formula, space group, theory, result
BiGaO2S, P4mm, r2SCAN, volume per atom 16.2 A^3/atom
Al4ZrGeO10, Amm2, HSE06, computed E_gap 5.85 eV